Crystal & System & Functional & Remark & per-cell infrared absorption intensity summed over x and y in the surface plane [km/mol] \\
\hline
Si(110) surface with all other sites capped by H & band of the symmetric C-H stretch of CH3 bonded to Si (one mode per cell) at the reacting site after the step SiH3CH3(g) → SiH2CH3* + H* (at two bonded surface atoms (bare Si and bare Si)), 1.3 nm² cell & DFT-PBEsol & not checked against measurements; the product may have lower forms; rough, from few k-points & 1.3 \\